Calculated properties

DFT-HSE06 gives AgMnSnSe₄ in #74 a net spin moment of 0.57 μB per atom.